BaSrCuGe, (11-20)-oriented film, slab thickness of about 9 Å, indexed in the ordered cell, Ba atoms nearest the surface replaced with La
functional: HSE06
calculated band gap: 0.00 eV